Relaxed structures from a DFT study of these cases, among others:
- the reaction HF(g) → HF(surface, split or whole) on GaN(0001), with three F for every four top Ga atoms, after adsorbing 1.0 HF per nm²
- the removal of one surface atom as GaF3(g) on GaN(0001), with three F for every four top Ga atoms, after adsorbing 1.0 HF per nm²
- the reaction HF(g) → HF(surface, split or whole) on GaN(0001), with three F for every four top Ga atoms, after adsorbing 1.9 HF per nm²
- the removal of one surface atom as GaF3(g) on GaN(0001), with three F for every four top Ga atoms, after adsorbing 1.9 HF per nm²
- the reaction HF(g) → HF(surface, split or whole) on GaN(0001), with three F for every four top Ga atoms, after adsorbing 3.8 HF per nm²
- the removal of one surface atom as GaF3(g) on GaN(0001), with three F for every four top Ga atoms, after adsorbing 3.8 HF per nm²
- the removal of one surface atom as NH3(g) on GaN(0001), with three F for every four top Ga atoms, after adsorbing 3.8 HF per nm²
- the reaction HF(g) → HF(surface, split or whole) on GaN(0001), with three F for every four top Ga atoms, after adsorbing 5.7 HF per nm²

They can include metastable forms and reference structures, such as a clean host or a free molecule. Learned potentials proposed many of the starting structures, and made any amorphous part.

The starting surface (F9Ga48H9N48), relaxed in r2SCAN+rVV10 with the first 57 atoms held:
114
Lattice="11.0056 0 0 -5.5028 9.5311 0 0 0 31" pbc="T T F"
H 1.827 0.012 2
H -0.903 1.589 2
H 1.827 3.165 2
H 7.33 3.189 2
H 4.599 4.766 2
H 7.33 6.342 2
H 1.827 6.366 2
H -0.903 7.943 2
H 1.827 9.519 2
N 7.339 0.003 3.02
N 4.586 1.589 2.953
N 10.085 1.589 3.02
N 1.836 3.18 3.02
N 7.339 3.174 3.02
N -0.917 4.766 2.953
N 4.582 4.766 3.02
N -3.667 6.357 3.02
N 1.836 6.351 3.02
N -0.921 7.943 3.02
N 4.586 7.943 2.953
N -3.667 9.528 3.02
Ga 3.708 0.068 3.603
Ga 0.917 1.589 3.64
Ga 6.341 1.589 3.603
Ga 3.708 3.109 3.603
Ga -1.795 3.245 3.603
Ga 0.839 4.766 3.603
Ga 6.42 4.766 3.64
Ga -1.795 6.286 3.603
Ga 3.708 6.422 3.603
Ga 0.917 7.943 3.64
Ga 6.341 7.943 3.603
Ga 3.708 9.463 3.603
N 3.668 0 5.559
N 9.171 0 5.559
N 0.917 1.589 5.559
N 6.42 1.589 5.559
N -1.834 3.177 5.559
N 3.668 3.177 5.559
N 0.917 4.766 5.559
N 6.42 4.766 5.559
N -1.834 6.354 5.559
N 3.668 6.354 5.559
N -4.586 7.943 5.559
N 0.917 7.943 5.559
Ga 1.834 0 6.197
Ga 7.337 0 6.197
Ga -0.917 1.589 6.197
Ga 4.586 1.589 6.197
Ga 1.834 3.177 6.197
Ga 7.337 3.177 6.197
Ga -0.917 4.766 6.197
Ga 4.586 4.766 6.197
Ga -3.669 6.354 6.197
Ga 1.834 6.354 6.197
Ga -0.917 7.943 6.197
Ga 4.586 7.943 6.197
N 1.836 0.002 8.149
N 4.615 1.597 8.116
N 1.825 3.145 8.116
N 7.335 3.181 8.15
N -0.939 4.744 8.117
N 4.566 4.788 8.115
N -3.677 6.381 8.115
N 1.831 6.353 8.15
N -0.885 7.935 8.116
N -0.914 1.59 8.185
N 4.586 7.941 8.186
N 1.832 9.529 8.185
Ga 3.699 0.001 8.716
Ga 3.669 3.178 8.711
Ga 0.901 4.738 8.719
Ga 6.405 4.792 8.723
Ga -1.833 6.354 8.712
Ga 0.928 1.577 8.846
Ga 6.424 1.603 8.839
Ga 9.157 3.181 8.841
Ga 3.653 6.351 8.84
Ga 0.923 7.928 8.845
Ga -4.576 7.953 8.838
Ga 9.172 0 8.853
N 3.792 0.004 10.607
N 3.67 3.179 10.609
N 0.854 4.654 10.61
N 6.359 4.874 10.612
N -1.834 6.356 10.612
N 9.171 0 10.828
N 0.969 1.558 10.839
N 6.419 1.645 10.83
N 9.119 3.207 10.835
N 3.616 6.324 10.833
N 0.916 7.883 10.838
N -4.535 7.97 10.828
Ga 4.537 1.635 11.326
Ga 1.901 3.196 11.33
Ga 4.573 4.701 11.326
Ga -0.932 4.831 11.33
Ga -3.605 6.334 11.327
Ga -0.97 7.903 11.32
Ga 7.316 0 11.432
Ga -0.908 1.607 11.434
Ga 7.228 3.357 11.409
Ga 1.727 6.167 11.412
Ga 4.596 7.923 11.429
Ga -3.458 9.526 11.408
F 3.124 1.446 12.657
F 5.465 3.565 12.653
F 2.44 4.529 12.656
F 7.946 5.011 12.657
F -0.044 5.953 12.66
F -2.397 8.11 12.653
F 7.018 0.008 13.173
F -0.758 1.867 13.174
F 4.758 7.655 13.168

The surface at one coverage (F10Ga48H10N48), relaxed in r2SCAN+rVV10 with the first 57 atoms held:
116
Lattice="11.0056 0 0 -5.5028 9.5311 0 0 0 31" pbc="T T F"
H 1.827 0.012 2
H -0.903 1.589 2
H 1.827 3.165 2
H 7.33 3.189 2
H 4.599 4.766 2
H 7.33 6.342 2
H 1.827 6.366 2
H -0.903 7.943 2
H 1.827 9.519 2
N 7.339 0.003 3.02
N 4.586 1.589 2.953
N 10.085 1.589 3.02
N 1.836 3.18 3.02
N 7.339 3.174 3.02
N -0.917 4.766 2.953
N 4.582 4.766 3.02
N -3.667 6.357 3.02
N 1.836 6.351 3.02
N -0.921 7.943 3.02
N 4.586 7.943 2.953
N -3.667 9.528 3.02
Ga 3.708 0.068 3.603
Ga 0.917 1.589 3.64
Ga 6.341 1.589 3.603
Ga 3.708 3.109 3.603
Ga -1.795 3.245 3.603
Ga 0.839 4.766 3.603
Ga 6.42 4.766 3.64
Ga -1.795 6.286 3.603
Ga 3.708 6.422 3.603
Ga 0.917 7.943 3.64
Ga 6.341 7.943 3.603
Ga 3.708 9.463 3.603
N 3.668 0 5.559
N 9.171 0 5.559
N 0.917 1.589 5.559
N 6.42 1.589 5.559
N -1.834 3.177 5.559
N 3.668 3.177 5.559
N 0.917 4.766 5.559
N 6.42 4.766 5.559
N -1.834 6.354 5.559
N 3.668 6.354 5.559
N -4.586 7.943 5.559
N 0.917 7.943 5.559
Ga 1.834 0 6.197
Ga 7.337 0 6.197
Ga -0.917 1.589 6.197
Ga 4.586 1.589 6.197
Ga 1.834 3.177 6.197
Ga 7.337 3.177 6.197
Ga -0.917 4.766 6.197
Ga 4.586 4.766 6.197
Ga -3.669 6.354 6.197
Ga 1.834 6.354 6.197
Ga -0.917 7.943 6.197
Ga 4.586 7.943 6.197
N 1.814 0.004 8.137
N 4.619 1.59 8.112
N 1.84 3.141 8.126
N -0.934 4.757 8.131
N 4.571 4.773 8.127
N -3.661 6.386 8.12
N -0.878 7.942 8.113
N -0.924 1.599 8.18
N 7.336 3.189 8.152
N 1.832 6.348 8.153
N 4.579 7.927 8.172
N 1.822 9.529 8.168
Ga 3.68 0 8.703
Ga 3.686 3.153 8.749
Ga 0.911 4.73 8.729
Ga 6.413 4.805 8.733
Ga -1.819 6.379 8.747
Ga 0.919 1.581 8.833
Ga 6.424 1.606 8.833
Ga 9.154 3.197 8.833
Ga 3.653 6.336 8.838
Ga -4.585 7.95 8.827
Ga 0.925 7.928 8.846
Ga 3.657 9.521 8.802
N 3.698 -0.001 10.566
N 0.883 4.634 10.624
N 6.387 4.903 10.626
N 3.72 3.112 10.659
N -1.782 6.421 10.656
N 3.639 9.52 10.75
N 0.91 1.571 10.839
N 6.443 1.654 10.814
N 3.626 6.292 10.845
N 0.95 7.886 10.84
N -4.582 7.963 10.802
N 9.132 3.231 10.861
Ga 10.058 1.59 11.31
Ga 4.601 4.665 11.322
Ga -0.903 4.875 11.322
Ga 7.286 0.012 11.39
Ga 4.558 1.5 11.419
Ga 1.943 3.158 11.36
Ga 7.226 3.373 11.404
Ga 1.738 6.161 11.405
Ga -3.563 6.386 11.359
Ga 4.57 7.921 11.382
Ga -0.944 8.03 11.425
Ga -3.522 9.521 11.396
F 2.88 1.455 12.631
F -2.624 8.062 12.63
F -0.249 9.528 12.647
F 5.553 3.563 12.679
F 2.458 4.476 12.69
F 7.981 5.04 12.676
F 0.035 5.955 12.686
F 7.824 0.29 13.244
F 9.811 1.44 13.172
F 4.585 7.914 13.157
H 8.787 0.768 13.32

The surface at one coverage (F11Ga48H11N48), relaxed in r2SCAN+rVV10 with the first 57 atoms held:
118
Lattice="11.0056 0 0 -5.5028 9.5311 0 0 0 31" pbc="T T F"
H 1.827 0.012 2
H -0.903 1.589 2
H 1.827 3.165 2
H 7.33 3.189 2
H 4.599 4.766 2
H 7.33 6.342 2
H 1.827 6.366 2
H -0.903 7.943 2
H 1.827 9.519 2
N 7.339 0.003 3.02
N 4.586 1.589 2.953
N 10.085 1.589 3.02
N 1.836 3.18 3.02
N 7.339 3.174 3.02
N -0.917 4.766 2.953
N 4.582 4.766 3.02
N -3.667 6.357 3.02
N 1.836 6.351 3.02
N -0.921 7.943 3.02
N 4.586 7.943 2.953
N -3.667 9.528 3.02
Ga 3.708 0.068 3.603
Ga 0.917 1.589 3.64
Ga 6.341 1.589 3.603
Ga 3.708 3.109 3.603
Ga -1.795 3.245 3.603
Ga 0.839 4.766 3.603
Ga 6.42 4.766 3.64
Ga -1.795 6.286 3.603
Ga 3.708 6.422 3.603
Ga 0.917 7.943 3.64
Ga 6.341 7.943 3.603
Ga 3.708 9.463 3.603
N 3.668 0 5.559
N 9.171 0 5.559
N 0.917 1.589 5.559
N 6.42 1.589 5.559
N -1.834 3.177 5.559
N 3.668 3.177 5.559
N 0.917 4.766 5.559
N 6.42 4.766 5.559
N -1.834 6.354 5.559
N 3.668 6.354 5.559
N -4.586 7.943 5.559
N 0.917 7.943 5.559
Ga 1.834 0 6.197
Ga 7.337 0 6.197
Ga -0.917 1.589 6.197
Ga 4.586 1.589 6.197
Ga 1.834 3.177 6.197
Ga 7.337 3.177 6.197
Ga -0.917 4.766 6.197
Ga 4.586 4.766 6.197
Ga -3.669 6.354 6.197
Ga 1.834 6.354 6.197
Ga -0.917 7.943 6.197
Ga 4.586 7.943 6.197
N 1.851 0.009 8.128
N 4.565 1.564 8.147
N 10.084 1.592 8.126
N 7.324 3.187 8.135
N 7.339 6.316 8.128
N -0.919 7.956 8.149
N 4.568 7.96 8.128
N 1.843 9.529 8.122
N 1.829 3.201 8.152
N -0.894 4.761 8.152
N 4.598 4.767 8.154
N 1.834 6.344 8.169
Ga 6.413 1.585 8.588
Ga 6.424 7.931 8.688
Ga 9.166 0.024 8.811
Ga 0.916 1.598 8.757
Ga 3.671 3.171 8.789
Ga 9.163 3.182 8.797
Ga -1.824 6.344 8.783
Ga 3.682 6.366 8.803
Ga 0.922 7.951 8.788
Ga 6.417 4.749 8.865
Ga 0.914 4.77 8.889
Ga -1.845 9.518 8.871
F 6.374 1.505 10.475
N 6.425 7.921 10.579
N 0.915 1.598 10.669
N 3.69 3.14 10.691
N 9.134 3.184 10.677
N -1.835 6.353 10.698
N 0.94 7.994 10.685
N 9.15 0.056 10.76
N 6.419 4.757 10.842
N 3.727 6.413 10.757
N -1.895 9.495 10.887
N 0.931 4.784 10.987
Ga -3.665 6.402 11.276
Ga 4.65 8.047 11.287
Ga -3.811 9.513 11.313
Ga -0.914 1.662 11.371
Ga 1.878 3.102 11.407
Ga 4.544 4.726 11.4
Ga 1.899 6.465 11.427
Ga -0.858 7.896 11.39
Ga -1.01 4.773 11.512
Ga 1.888 9.417 11.649
Ga 4.403 1.6 11.699
Ga 7.508 3.39 11.797
F 5.646 0.296 12.57
F 7.9 1.546 12.573
F 5.674 2.856 12.56
F 5.692 9.185 12.637
F 2.784 1.896 12.787
F 2.507 7.917 12.768
F -0.258 2.5 12.882
F 3.51 4.826 12.906
F -0.336 6.939 12.876
N -2.274 4.383 13.028
F -3.728 6.741 13.039
H -2.632 5.184 13.546
H -1.828 3.734 13.672

The surface at one coverage (F13Ga48H13N48), relaxed in r2SCAN+rVV10 with the first 57 atoms held:
122
Lattice="11.0056 0 0 -5.5028 9.5311 0 0 0 31" pbc="T T F"
H 1.827 0.012 2
H -0.903 1.589 2
H 1.827 3.165 2
H 7.33 3.189 2
H 4.599 4.766 2
H 7.33 6.342 2
H 1.827 6.366 2
H -0.903 7.943 2
H 1.827 9.519 2
N 7.339 0.003 3.02
N 4.586 1.589 2.953
N 10.085 1.589 3.02
N 1.836 3.18 3.02
N 7.339 3.174 3.02
N -0.917 4.766 2.953
N 4.582 4.766 3.02
N -3.667 6.357 3.02
N 1.836 6.351 3.02
N -0.921 7.943 3.02
N 4.586 7.943 2.953
N -3.667 9.528 3.02
Ga 3.708 0.068 3.603
Ga 0.917 1.589 3.64
Ga 6.341 1.589 3.603
Ga 3.708 3.109 3.603
Ga -1.795 3.245 3.603
Ga 0.839 4.766 3.603
Ga 6.42 4.766 3.64
Ga -1.795 6.286 3.603
Ga 3.708 6.422 3.603
Ga 0.917 7.943 3.64
Ga 6.341 7.943 3.603
Ga 3.708 9.463 3.603
N 3.668 0 5.559
N 9.171 0 5.559
N 0.917 1.589 5.559
N 6.42 1.589 5.559
N -1.834 3.177 5.559
N 3.668 3.177 5.559
N 0.917 4.766 5.559
N 6.42 4.766 5.559
N -1.834 6.354 5.559
N 3.668 6.354 5.559
N -4.586 7.943 5.559
N 0.917 7.943 5.559
Ga 1.834 0 6.197
Ga 7.337 0 6.197
Ga -0.917 1.589 6.197
Ga 4.586 1.589 6.197
Ga 1.834 3.177 6.197
Ga 7.337 3.177 6.197
Ga -0.917 4.766 6.197
Ga 4.586 4.766 6.197
Ga -3.669 6.354 6.197
Ga 1.834 6.354 6.197
Ga -0.917 7.943 6.197
Ga 4.586 7.943 6.197
N 1.844 0.009 8.135
N 4.586 1.593 8.119
N 10.076 1.597 8.143
N 1.837 3.178 8.137
N 7.341 3.194 8.129
N -0.933 4.765 8.143
N 4.573 4.752 8.141
N 1.833 6.367 8.148
N -0.898 7.919 8.142
N 1.844 9.516 8.143
N 7.322 6.358 8.15
N 4.595 7.94 8.155
Ga 6.429 1.59 8.567
Ga 0.908 1.594 8.771
Ga 3.668 3.161 8.813
Ga 9.162 3.187 8.828
Ga 0.904 4.772 8.773
Ga 6.402 4.766 8.799
Ga -1.854 6.346 8.824
Ga 3.67 6.351 8.803
Ga 0.923 7.947 8.849
Ga -4.576 7.96 8.821
Ga -1.804 9.518 8.75
Ga 3.682 9.527 8.822
F 6.404 1.629 10.453
N -1.746 9.524 10.645
N 0.901 1.598 10.711
N 6.369 4.73 10.71
N 0.889 4.755 10.707
N 3.703 9.517 10.739
N 3.656 3.111 10.761
N 9.125 3.195 10.77
N -1.887 6.337 10.769
N 3.667 6.317 10.753
N 0.946 7.948 10.802
N -4.532 8.024 10.795
Ga 1.946 0.09 11.263
Ga 1.804 3.168 11.296
Ga 10.048 1.594 11.379
Ga 4.574 4.713 11.367
Ga -0.94 4.777 11.397
Ga 1.831 6.325 11.36
Ga -0.921 7.946 11.405
Ga 7.246 6.31 11.463
Ga 4.6 7.87 11.473
Ga 7.362 3.309 11.649
Ga 4.447 1.516 11.655
Ga 2.003 9.349 11.727
F 5.724 0.276 12.538
F 7.86 1.594 12.527
F 5.633 2.817 12.538
F 5.698 6.641 12.722
F 2.868 1.077 12.755
F 7.746 4.743 12.863
F 3.177 8.3 12.867
F -0.504 1.815 13.104
F 1.958 3.54 13.137
F 1.523 6.255 13.127
F -1.582 7.724 13.063
F 3.92 4.717 13.2
H 2.988 4.185 13.286
N -0.659 4.697 13.358
H 0.216 5.184 13.585
H -0.598 3.719 13.656
H -1.433 5.147 13.836

The surface at one coverage (F13Ga48H13N48), relaxed in r2SCAN+rVV10 with the first 57 atoms held:
122
Lattice="11.0056 0 0 -5.5028 9.5311 0 0 0 31" pbc="T T F"
H 1.827 0.012 2
H -0.903 1.589 2
H 1.827 3.165 2
H 7.33 3.189 2
H 4.599 4.766 2
H 7.33 6.342 2
H 1.827 6.366 2
H -0.903 7.943 2
H 1.827 9.519 2
N 7.339 0.003 3.02
N 4.586 1.589 2.953
N 10.085 1.589 3.02
N 1.836 3.18 3.02
N 7.339 3.174 3.02
N -0.917 4.766 2.953
N 4.582 4.766 3.02
N -3.667 6.357 3.02
N 1.836 6.351 3.02
N -0.921 7.943 3.02
N 4.586 7.943 2.953
N -3.667 9.528 3.02
Ga 3.708 0.068 3.603
Ga 0.917 1.589 3.64
Ga 6.341 1.589 3.603
Ga 3.708 3.109 3.603
Ga -1.795 3.245 3.603
Ga 0.839 4.766 3.603
Ga 6.42 4.766 3.64
Ga -1.795 6.286 3.603
Ga 3.708 6.422 3.603
Ga 0.917 7.943 3.64
Ga 6.341 7.943 3.603
Ga 3.708 9.463 3.603
N 3.668 0 5.559
N 9.171 0 5.559
N 0.917 1.589 5.559
N 6.42 1.589 5.559
N -1.834 3.177 5.559
N 3.668 3.177 5.559
N 0.917 4.766 5.559
N 6.42 4.766 5.559
N -1.834 6.354 5.559
N 3.668 6.354 5.559
N -4.586 7.943 5.559
N 0.917 7.943 5.559
Ga 1.834 0 6.197
Ga 7.337 0 6.197
Ga -0.917 1.589 6.197
Ga 4.586 1.589 6.197
Ga 1.834 3.177 6.197
Ga 7.337 3.177 6.197
Ga -0.917 4.766 6.197
Ga 4.586 4.766 6.197
Ga -3.669 6.354 6.197
Ga 1.834 6.354 6.197
Ga -0.917 7.943 6.197
Ga 4.586 7.943 6.197
N -0.917 1.603 8.14
N 4.57 1.59 8.143
N 1.851 3.17 8.143
N 7.353 3.174 8.114
N -0.931 4.769 8.133
N 4.577 4.752 8.129
N -3.668 6.359 8.142
N 1.815 6.367 8.129
N 4.589 7.942 8.149
N 1.843 9.52 8.139
N -0.906 7.957 8.161
N -3.666 9.515 8.169
Ga 6.419 1.587 8.562
Ga 6.42 4.753 8.741
Ga 3.678 0.005 8.843
Ga 9.184 0.011 8.805
Ga 0.917 1.59 8.794
Ga -1.832 3.19 8.824
Ga 3.676 3.175 8.848
Ga 0.907 4.761 8.764
Ga 3.65 6.347 8.759
Ga -1.828 6.36 8.809
Ga 6.408 7.925 8.829
Ga 0.923 7.95 8.847
F 6.36 1.649 10.454
N 6.428 4.701 10.619
N 9.207 0.008 10.715
N 0.92 1.581 10.726
N 0.895 4.742 10.678
N 3.619 6.314 10.677
N -1.831 6.37 10.749
N 3.686 0.046 10.799
N -1.85 3.213 10.761
N 3.7 3.169 10.819
N 0.955 7.96 10.789
N 6.399 7.889 10.864
Ga 1.822 3.181 11.35
Ga 4.653 4.801 11.339
Ga 1.812 6.305 11.341
Ga -3.687 9.524 11.312
Ga 10.066 1.608 11.394
Ga -0.901 4.786 11.4
Ga 7.33 6.231 11.359
Ga 4.504 7.855 11.409
Ga -0.888 7.979 11.439
Ga 7.401 3.329 11.621
Ga 4.534 1.603 11.701
Ga 2.019 9.358 11.713
F 5.823 0.307 12.523
F 7.875 1.634 12.492
F 5.715 2.963 12.561
F 5.251 6.029 12.687
F 7.803 4.872 12.783
F 3.216 8.3 12.844
F -0.602 1.79 13.129
F 1.841 3.375 13.114
F 1.621 6.204 13.101
F -1.275 7.618 13.147
F 1.876 0.058 13.179
H 2.799 0.788 13.43
F 3.665 1.448 13.403
N -0.606 4.708 13.355
H 0.396 4.61 13.546
H -1.077 3.907 13.77
H -0.933 5.576 13.778

The surface at one coverage (F15Ga48H15N48), relaxed in r2SCAN+rVV10 with the first 57 atoms held:
126
Lattice="11.0056 0 0 -5.5028 9.5311 0 0 0 31" pbc="T T F"
H 1.827 0.012 2
H -0.903 1.589 2
H 1.827 3.165 2
H 7.33 3.189 2
H 4.599 4.766 2
H 7.33 6.342 2
H 1.827 6.366 2
H -0.903 7.943 2
H 1.827 9.519 2
N 7.339 0.003 3.02
N 4.586 1.589 2.953
N 10.085 1.589 3.02
N 1.836 3.18 3.02
N 7.339 3.174 3.02
N -0.917 4.766 2.953
N 4.582 4.766 3.02
N -3.667 6.357 3.02
N 1.836 6.351 3.02
N -0.921 7.943 3.02
N 4.586 7.943 2.953
N -3.667 9.528 3.02
Ga 3.708 0.068 3.603
Ga 0.917 1.589 3.64
Ga 6.341 1.589 3.603
Ga 3.708 3.109 3.603
Ga -1.795 3.245 3.603
Ga 0.839 4.766 3.603
Ga 6.42 4.766 3.64
Ga -1.795 6.286 3.603
Ga 3.708 6.422 3.603
Ga 0.917 7.943 3.64
Ga 6.341 7.943 3.603
Ga 3.708 9.463 3.603
N 3.668 0 5.559
N 9.171 0 5.559
N 0.917 1.589 5.559
N 6.42 1.589 5.559
N -1.834 3.177 5.559
N 3.668 3.177 5.559
N 0.917 4.766 5.559
N 6.42 4.766 5.559
N -1.834 6.354 5.559
N 3.668 6.354 5.559
N -4.586 7.943 5.559
N 0.917 7.943 5.559
Ga 1.834 0 6.197
Ga 7.337 0 6.197
Ga -0.917 1.589 6.197
Ga 4.586 1.589 6.197
Ga 1.834 3.177 6.197
Ga 7.337 3.177 6.197
Ga -0.917 4.766 6.197
Ga 4.586 4.766 6.197
Ga -3.669 6.354 6.197
Ga 1.834 6.354 6.197
Ga -0.917 7.943 6.197
Ga 4.586 7.943 6.197
N 1.834 0.011 8.136
N 4.571 1.58 8.132
N 1.83 3.17 8.133
N 7.341 3.194 8.131
N -0.927 4.762 8.133
N 4.595 4.753 8.135
N -3.663 6.355 8.14
N 1.83 6.363 8.143
N -0.903 7.941 8.148
N 1.847 9.523 8.139
N 10.079 1.587 8.159
N 4.58 7.95 8.158
Ga 6.418 1.594 8.551
Ga 9.17 0.008 8.844
Ga 0.913 1.591 8.817
Ga -1.835 3.186 8.828
Ga 3.66 3.171 8.796
Ga 0.904 4.758 8.775
Ga 6.425 4.774 8.806
Ga -1.824 6.348 8.807
Ga 3.672 6.339 8.771
Ga -4.574 7.952 8.785
Ga 0.923 7.953 8.828
Ga -1.84 9.518 8.81
F 6.452 1.573 10.438
N 3.662 3.156 10.714
N 9.143 3.202 10.749
N 0.898 4.757 10.699
N 6.432 4.777 10.735
N 3.682 6.311 10.72
N -4.564 7.961 10.725
N -1.836 9.513 10.728
N 0.9 1.598 10.757
N -1.816 6.351 10.752
N 0.963 7.971 10.776
N 3.645 9.522 10.824
Ga 4.614 4.689 11.343
Ga 1.838 6.311 11.266
Ga 4.606 7.918 11.274
Ga 1.855 0.064 11.413
Ga 10.052 1.626 11.426
Ga 1.838 3.166 11.415
Ga -0.916 4.762 11.425
Ga -3.639 6.351 11.351
Ga -0.89 7.968 11.397
Ga 4.389 1.586 11.651
Ga 7.396 3.323 11.675
Ga 1.86 9.482 11.683
F 5.629 0.395 12.497
F 7.821 1.638 12.525
F 5.597 2.913 12.478
F 2.938 1.468 12.779
F 7.925 4.429 12.999
F -0.551 1.96 13.127
F 2.009 3.865 13.056
F 1.841 6.496 13.143
F 4.605 7.543 13.121
F -0.995 7.602 13.146
F 4.641 5.256 13.187
F -3.785 6.814 13.175
F -4.065 9.063 13.204
H 4.614 6.334 13.262
H -3.948 7.962 13.296
N -0.55 4.827 13.364
H 2.042 7.653 13.407
F 2.246 8.712 13.402
H 0.421 4.559 13.562
H -0.73 5.782 13.689
H -1.177 4.185 13.839

The surface at one coverage (F15Ga48H15N48), relaxed in r2SCAN+rVV10 with the first 57 atoms held:
126
Lattice="11.0056 0 0 -5.5028 9.5311 0 0 0 31" pbc="T T F"
H 1.827 0.012 2
H -0.903 1.589 2
H 1.827 3.165 2
H 7.33 3.189 2
H 4.599 4.766 2
H 7.33 6.342 2
H 1.827 6.366 2
H -0.903 7.943 2
H 1.827 9.519 2
N 7.339 0.003 3.02
N 4.586 1.589 2.953
N 10.085 1.589 3.02
N 1.836 3.18 3.02
N 7.339 3.174 3.02
N -0.917 4.766 2.953
N 4.582 4.766 3.02
N -3.667 6.357 3.02
N 1.836 6.351 3.02
N -0.921 7.943 3.02
N 4.586 7.943 2.953
N -3.667 9.528 3.02
Ga 3.708 0.068 3.603
Ga 0.917 1.589 3.64
Ga 6.341 1.589 3.603
Ga 3.708 3.109 3.603
Ga -1.795 3.245 3.603
Ga 0.839 4.766 3.603
Ga 6.42 4.766 3.64
Ga -1.795 6.286 3.603
Ga 3.708 6.422 3.603
Ga 0.917 7.943 3.64
Ga 6.341 7.943 3.603
Ga 3.708 9.463 3.603
N 3.668 0 5.559
N 9.171 0 5.559
N 0.917 1.589 5.559
N 6.42 1.589 5.559
N -1.834 3.177 5.559
N 3.668 3.177 5.559
N 0.917 4.766 5.559
N 6.42 4.766 5.559
N -1.834 6.354 5.559
N 3.668 6.354 5.559
N -4.586 7.943 5.559
N 0.917 7.943 5.559
Ga 1.834 0 6.197
Ga 7.337 0 6.197
Ga -0.917 1.589 6.197
Ga 4.586 1.589 6.197
Ga 1.834 3.177 6.197
Ga 7.337 3.177 6.197
Ga -0.917 4.766 6.197
Ga 4.586 4.766 6.197
Ga -3.669 6.354 6.197
Ga 1.834 6.354 6.197
Ga -0.917 7.943 6.197
Ga 4.586 7.943 6.197
N 1.821 0.005 8.137
N 10.084 1.589 8.138
N 1.837 3.178 8.128
N -0.9 4.767 8.136
N 4.58 4.754 8.134
N 1.843 6.37 8.133
N -0.913 7.935 8.145
N 4.592 7.954 8.138
N 1.832 9.513 8.134
N 4.587 1.585 8.158
N 7.329 3.183 8.152
N 7.331 6.352 8.154
Ga -1.84 9.517 8.632
Ga 0.912 1.608 8.782
Ga 6.432 1.563 8.767
Ga -1.821 3.192 8.754
Ga 3.66 3.177 8.792
Ga 0.936 4.784 8.781
Ga 6.392 4.775 8.809
Ga -1.824 6.339 8.842
Ga 3.679 6.359 8.797
Ga 0.915 7.933 8.848
Ga 6.41 7.944 8.802
Ga 3.659 9.528 8.8
F 3.463 0.067 10.549
N 9.165 0.025 10.742
N 6.523 1.54 10.7
N 0.915 1.611 10.706
N 9.135 3.128 10.718
N 3.595 3.229 10.718
N 1.05 4.803 10.701
N -1.854 6.261 10.72
N 3.763 6.364 10.7
N 6.37 4.781 10.784
N 0.905 7.92 10.756
N -4.586 7.976 10.769
H -1.507 4.036 11.028
H 0.1 4.926 11.049
H 5.574 1.446 11.067
H 4.006 2.4 11.149
Ga 7.305 3.201 11.268
Ga -3.623 6.356 11.258
Ga 1.718 0.048 11.415
Ga -0.907 1.586 11.371
Ga 1.798 3.209 11.442
Ga 4.523 7.957 11.4
Ga 4.498 4.748 11.52
Ga 1.858 9.41 11.498
Ga 1.988 6.362 11.602
Ga -0.672 7.335 11.666
F 2.732 7.924 12.647
F 4.422 1.441 12.755
F 2.974 5.135 12.76
F 0.446 6.339 12.835
F -1.6 8.24 12.892
F 10.187 1.267 13.116
F 7.438 2.922 13.113
F 5.177 3.863 13.105
F 6.779 0.489 13.201
F 1.577 2.848 13.157
F -3.65 6.459 13.178
F 5.136 7.815 13.245
N 1.826 0.11 13.346
H 2.789 0.349 13.59
H 1.224 0.889 13.641
Ga 5.802 2.103 13.717
Ga -4.217 7.983 14.089
F 5.713 2.092 15.429
F -4.23 7.624 15.76
